Calculated properties

Task: estimate the LAK + Landauer transport result for the Σ43 (335)[1-10] symmetric tilt grain boundary in fcc Rh (remark: the same calculation in r2SCAN missed its lab check; a lower structure may exist).
Answer: Sharvin-corrected specific resistance 0.396 fΩ m², mean electron reflectivity 47.6 % and area-normalized Landauer conductance 1.202 ×10¹⁵ S/m²

Q: What does PBEsol + Landauer transport give for the asymmetric 35.4° grain boundary (1 -4 1)/(-11 -4 5) (Σ27) in CsCl-type RhAl (remark: the same calculation in r2SCAN missed its lab check on pure metals' clean boundaries)?
A: The Sharvin-corrected specific resistance is 3.28 fΩ m², the mean electron reflectance with the (1 -4 1) grain as the incident side is 60.4 %, the mean electron reflectance with the (-11 -4 5) grain as the incident side is 58.8 % and the area-normalized Landauer conductance is 0.1818 ×10¹⁵ S/m².

Q: What does LAK + Landauer transport give for the hcp Ru(0001) / 15.9 O atoms per nm² / fcc Rh(111) junction (listed from the bottom up, strained by up to 0.3%, close-packed rows parallel) (remark: the same calculation in r2SCAN missed its lab check on sharp joins of pure metals; an idealized interface)?
A: The Sharvin-corrected specific resistance is 0.964 fΩ m², the ⟨R⟩ for electrons impinging from the bottom Ru lead is 60.9 %, the mean electron reflection probability for incidence from the upper Rh is 69.4 % and the area-normalized Landauer conductance is 0.6758 ×10¹⁵ S/m².

Task: estimate the PBEsol + Landauer transport result for the hcp Ru(0001) / MnP-type PtSi(010) junction (listed from the bottom up, matched at 16:3 surface cells, strained by up to 2.5%, each crystal's close-packed rows turned from the last one's by 8°) (remark: the same calculation in r2SCAN missed its lab check on sharp joins of pure metals; an idealized interface; a lower structure may exist).
Answer: Sharvin-corrected specific resistance 2.25 fΩ m², ⟨R⟩ for electrons impinging from the bottom Ru lead 84.0 %, averaged electron reflection probability from the overlying PtSi side 36.7 % and area-normalized Landauer conductance 0.2682 ×10¹⁵ S/m²

Q: What does PBEsol + SOC + Landauer transport give for the (10-11)[1-210] STGB in hcp Os (remark: the same calculation in r2SCAN missed its lab check)?
A: The Sharvin-corrected specific resistance is 0.389 fΩ m², the mean electron reflectivity is 33.3 % and the area-normalized Landauer conductance is 0.8553 ×10¹⁵ S/m².

Task: estimate the LAK + Landauer transport result for the Σ9 (771)/(-5-57) asymmetrical [1-10] tilt grain boundary in fcc aluminum (remark: the same calculation in r2SCAN missed its lab check).
Answer: Sharvin-corrected specific resistance 0.460 fΩ m², mean electron reflectance with the (771) grain as the incident side 37.5 %, mean electron reflectance with the (-5-57) grain as the incident side 39.3 % and area-normalized Landauer conductance 0.8355 ×10¹⁵ S/m²

Q: What does PBEsol + SOC + Landauer transport give for the Σ39 (752)[-111] symmetric tilt grain boundary in fcc Ir (remark: the same calculation in r2SCAN missed its lab check)?
A: The Sharvin-corrected specific resistance is 0.663 fΩ m², the mean electron reflectivity is 56.0 % and the area-normalized Landauer conductance is 0.8443 ×10¹⁵ S/m².

Task: estimate the LAK + Landauer transport result for the C11b WSi2 (213) twin boundary (remark: the same calculation in r2SCAN missed its lab check on pure metals' clean boundaries; sensitive to the cell, as the crystal has few channels).
Answer: Sharvin-corrected specific resistance 17.0 fΩ m², mean electron reflectivity 70.8 % and area-normalized Landauer conductance 0.04172 ×10¹⁵ S/m²

Q: What does PBEsol + SOC + Landauer transport give for the asymmetric 52.2° grain boundary (3 -4 0)/(2 -11 10) (Σ75) in CsCl-type IrAl (remark: the same calculation in r2SCAN missed its lab check on pure metals' clean boundaries; a form of nearly equal energy has another resistance; may not be converged)?
A: The Sharvin-corrected specific resistance is 9.67 fΩ m², the mean electron reflectance with the (3 -4 0) grain as the incident side is 74.6 %, the mean electron reflectance with the (2 -11 10) grain as the incident side is 74.9 % and the area-normalized Landauer conductance is 0.07732 ×10¹⁵ S/m².

Q: What does PBEsol + Landauer transport give for the Σ83 (735)[11-2] symmetric tilt grain boundary in rock-salt TiN (remark: the same calculation in r2SCAN missed its lab check on pure metals' clean boundaries)?
A: The Sharvin-corrected specific resistance is 1.15 fΩ m², the mean electron reflectivity is 59.8 % and the area-normalized Landauer conductance is 0.5189 ×10¹⁵ S/m².

Task: estimate the PBEsol + Landauer transport result for the Σ33 (441)[1-10] symmetric tilt grain boundary in CsCl-type NiAl (remark: the same calculation in r2SCAN missed its lab check on pure metals' clean boundaries).
Answer: Sharvin-corrected specific resistance 0.531 fΩ m², mean electron reflectivity 35.7 % and area-normalized Landauer conductance 0.6726 ×10¹⁵ S/m²

Q: What does r2SCAN + Landauer transport give for the [010]-tilt symmetric (1 0 11) grain boundary in MoSi2 (C11b structure) (remark: this method missed its lab check on pure metals' clean boundaries; sensitive to the cell, as the crystal has few channels; may not be converged)?
A: The Sharvin-corrected specific resistance is 12.9 fΩ m², the mean electron reflectivity is 62.3 % and the area-normalized Landauer conductance is 0.04825 ×10¹⁵ S/m².

Task: estimate the PBEsol + Landauer transport result for the hcp Ru(0001) / 6 atomic planes of O-terminated rutile RuO2(100) / hcp Ru(0001) junction (listed from the bottom up, matched at 12:5:12 surface cells, strained by up to 3%, close-packed rows parallel) (remark: the same calculation in r2SCAN missed its lab check on sharp joins of pure metals; an idealized interface; a layer is distorted or partly rebuilt).
Answer: Sharvin-corrected specific resistance 1.78 fΩ m², mean electron reflectivity 75.1 % and area-normalized Landauer conductance 0.4228 ×10¹⁵ S/m²

Q: What does PBEsol + Landauer transport give for the junction of face-centered cubic iridium (111) with NiSi(010) in the MnP structure (stack order bottom → top, 13:3 coincidence-lattice match, strained by at most 2.6%, twist angle 3° between consecutive crystals' close-packed rows) (remark: the same calculation in r2SCAN missed its lab check on sharp joins of pure metals; an idealized interface)?
A: The Sharvin-corrected specific resistance is 1.28 fΩ m², the ⟨R⟩ for electrons impinging from the bottom Ir lead is 78.3 %, the averaged electron reflection probability from the overlying NiSi side is 27.0 % and the area-normalized Landauer conductance is 0.4105 ×10¹⁵ S/m².

Task: estimate the r2SCAN + Landauer transport result for the CsCl-type NiAl(110) / about 10 Å of melt-quenched Ta3SiN2 / CsCl-type NiAl(110) junction (average over 3 small realizations, bottom layer first, close-packed rows parallel) (remark: this method missed its lab check on sharp joins of pure metals; a learned potential made the glass).
Answer: Sharvin-corrected specific resistance 3.34 fΩ m²

Q: What does LAK + Landauer transport give for the Ti-terminated rock-salt TiN(111) / bcc W(110) junction (listed from the bottom up, matched at 9:10 surface cells, strained by up to 0.9%, close-packed rows parallel) (remark: the same calculation in r2SCAN missed its lab check on sharp joins of pure metals; an idealized interface)?
A: The Sharvin-corrected specific resistance is 1.90 fΩ m², the mean electron reflection coefficient for incidence from the bottom TiN layer is 74.7 %, the mean electron reflection probability for incidence from the upper W is 53.0 % and the area-normalized Landauer conductance is 0.3354 ×10¹⁵ S/m².

Q: What does r2SCAN + Landauer transport give for a via-interface model of hcp Ru(0001) below and above 7 atomic planes of N-terminated rock-salt TiN(111) (layers given from bottom to top, coincidence supercell of 9:7:9 surface cells, strain ≤ 1.6%, close-packed directions rotated by 19° then 19° from one crystal to the next) (remark: this method missed its lab check on sharp joins of pure metals; an idealized interface)?
A: The Sharvin-corrected specific resistance is 1.97 fΩ m², the mean electron reflectivity is 77.1 % and the area-normalized Landauer conductance is 0.3909 ×10¹⁵ S/m².

Q: What does r2SCAN + Landauer transport give for the hcp-Hf (21-32) twin GB (remark: this method missed its lab check; the boundary changed form in its last relaxation)?
A: The Sharvin-corrected specific resistance is 2.51 fΩ m², the mean electron reflectivity is 56.6 % and the area-normalized Landauer conductance is 0.2250 ×10¹⁵ S/m².

Q: What does PBEsol + Landauer transport give for the Ta-terminated rock-salt TaN(111) / Al-terminated θ-CuAl2(110) junction (listed from the bottom up, matched at 7:3 surface cells, strained by up to 1.6%, each crystal's close-packed rows turned from the last one's by 17°) (remark: the same calculation in r2SCAN missed its lab check on sharp joins of pure metals; an idealized interface; may not be converged; a lower structure may exist)?
A: The Sharvin-corrected specific resistance is 2.40 fΩ m², the mean electron reflection coefficient for incidence from the bottom TaN layer is 81.6 %, the averaged electron reflection probability from the overlying CuAl2 side is 66.2 % and the area-normalized Landauer conductance is 0.3076 ×10¹⁵ S/m².

Task: estimate the LAK + Landauer transport result for the bcc W(110) / 4 atomic planes of W2N (fcc metal with ordered N in half of its octahedral holes)(001) / bcc W(110) junction (listed from the bottom up, matched at 8:3:8 surface cells, strained by up to 3%, each crystal's close-packed rows turned from the last one's by 8° then 8°) (remark: the same calculation in r2SCAN missed its lab check on sharp joins of pure metals; an idealized interface; a layer is distorted or partly rebuilt; a lower structure may exist).
Answer: Sharvin-corrected specific resistance 2.94 fΩ m², mean electron reflectivity 67.6 % and area-normalized Landauer conductance 0.2295 ×10¹⁵ S/m²

Task: estimate the LAK + Landauer transport result for the Σ17 (410)[001] symmetric tilt grain boundary in fluorite CoSi2 (remark: the same calculation in r2SCAN missed its lab check on pure metals' clean boundaries; a lower structure may exist).
Answer: Sharvin-corrected specific resistance 1.82 fΩ m², mean electron reflectivity 58.9 % and area-normalized Landauer conductance 0.3226 ×10¹⁵ S/m²

Task: estimate the r2SCAN + Landauer transport result for the Σ19 (331)[1-10] symmetric tilt grain boundary in L12 Al3Sc (remark: this method missed its lab check on pure metals' clean boundaries).
Answer: Sharvin-corrected specific resistance 1.67 fΩ m², mean electron reflectivity 48.5 % and area-normalized Landauer conductance 0.2899 ×10¹⁵ S/m²

Task: estimate the r2SCAN + Landauer transport result for the Si-terminated fluorite CoSi2(111) / 4 atomic planes of bcc Ta(110) / Si-terminated fluorite CoSi2(111) junction (lowest layer named first, shared in-plane supercell holding 5:8:5 surface cells, peak strain 1%, angle between close-packed rows across the lower interface 25°, across the upper 25°, metal on both sides oriented alike) (remark: this method missed its lab check on sharp joins of pure metals; an idealized interface).
Answer: Sharvin-corrected specific resistance 2.47 fΩ m², mean electron reflectivity 67.1 % and area-normalized Landauer conductance 0.2716 ×10¹⁵ S/m²

Q: What does PBEsol + Landauer transport give for the Σ25 (430)[001] symmetric tilt grain boundary in bcc Nb (remark: the same calculation in r2SCAN missed its lab check)?
A: The Sharvin-corrected specific resistance is 0.460 fΩ m², the mean electron reflectivity is 46.6 % and the area-normalized Landauer conductance is 1.013 ×10¹⁵ S/m².

Task: estimate the PBEsol + Landauer transport result for the interface between hcp Ti(0001) and fcc Ir(111) (stack order bottom → top, 13:16 coincidence-lattice match, strained by at most 1.4%, twist angle 14° between consecutive crystals' close-packed rows) (remark: the same calculation in r2SCAN missed its lab check; an idealized interface; may not be converged).
Answer: Sharvin-corrected specific resistance 2.19 fΩ m², ⟨R⟩ for electrons impinging from the bottom Ti lead 53.8 %, mean electron reflection probability for incidence from the upper Ir 83.8 % and area-normalized Landauer conductance 0.3137 ×10¹⁵ S/m²

Q: What does PBEsol + Landauer transport give for the Si-terminated fluorite CoSi2(111) / CsCl-type RhAl(110) junction (listed from the bottom up, strained by up to 2%, each crystal's close-packed rows turned from the last one's by 9°) (remark: the same calculation in r2SCAN missed its lab check on sharp joins of pure metals; an idealized interface)?
A: The Sharvin-corrected specific resistance is 3.73 fΩ m², the mean electron reflection coefficient for incidence from the bottom CoSi2 layer is 77.9 %, the averaged electron reflection probability from the overlying RhAl side is 58.0 % and the area-normalized Landauer conductance is 0.1819 ×10¹⁵ S/m².

Task: estimate the PBEsol + Landauer transport result for the hcp Ru(0001) / 3 atomic planes of Ta-terminated rock-salt TaN(111) / CsCl-type RuAl(110) junction (layers given from bottom to top, coincidence supercell of 21:16:11 surface cells, strain ≤ 2.7%, close-packed directions rotated by 11° then 11° from one crystal to the next) (remark: the same calculation in r2SCAN missed its lab check on sharp joins of pure metals; an idealized interface).
Answer: Sharvin-corrected specific resistance 1.81 fΩ m², ⟨R⟩ for electrons impinging from the bottom Ru lead 75.7 %, averaged electron reflection probability from the overlying RuAl side 70.5 % and area-normalized Landauer conductance 0.4034 ×10¹⁵ S/m²

Q: What does LAK + Landauer transport give for the (211) twin boundary in θ-CuAl2 (remark: the same calculation in r2SCAN missed its lab check on pure metals' clean boundaries; may include another fault beside the boundary)?
A: The Sharvin-corrected specific resistance is 0.949 fΩ m², the mean electron reflectivity is 46.9 % and the area-normalized Landauer conductance is 0.4948 ×10¹⁵ S/m².

Task: estimate the PBEsol + Landauer transport result for the asymmetric 90.0° tilt grain boundary about [110], (-1 1 0)/(0 0 -1) in bcc Mo (remark: the same calculation in r2SCAN missed its lab check).
Answer: Sharvin-corrected specific resistance 1.10 fΩ m², mean electron reflectance with the (-1 1 0) grain as the incident side 55.9 %, mean electron reflectance with the (0 0 -1) grain as the incident side 59.2 % and area-normalized Landauer conductance 0.5228 ×10¹⁵ S/m²

Q: What does r2SCAN + Landauer transport give for the L12 Al3Sc(111) / 4 atomic planes of hcp Ti(0001) / L12 Al3Sc(111) junction (bottom → top, 1:4:1 in-plane cells, strain ε_max = 1%, 0° between close-packed rows, aligned leads) (remark: this method missed its lab check on sharp joins of pure metals; an idealized interface)?
A: The Sharvin-corrected specific resistance is 6.50 fΩ m², the mean electron reflectivity is 77.9 % and the area-normalized Landauer conductance is 0.1198 ×10¹⁵ S/m².

Task: estimate the LAK + Landauer transport result for the CsCl-type RuAl(110) / Si-terminated fluorite NiSi2(111) junction (listed from the bottom up, strained by up to 1.4%, each crystal's close-packed rows turned from the last one's by 9°) (remark: the same calculation in r2SCAN missed its lab check on sharp joins of pure metals; an idealized interface).
Answer: Sharvin-corrected specific resistance 3.60 fΩ m², mean electron reflection coefficient for incidence from the bottom RuAl layer 85.0 %, averaged electron reflection probability from the overlying NiSi2 side 62.4 % and area-normalized Landauer conductance 0.2050 ×10¹⁵ S/m²

Q: What does PBEsol + SOC + Landauer transport give for the Au-rich antiphase boundary on (1 1 1) with displacement vector 1/2[1 0 0] in fluorite AuAl2 (remark: the same calculation in r2SCAN missed its lab check on pure metals' clean boundaries)?
A: The Sharvin-corrected specific resistance is 1.12 fΩ m², the mean electron reflectivity is 44.2 % and the area-normalized Landauer conductance is 0.3936 ×10¹⁵ S/m².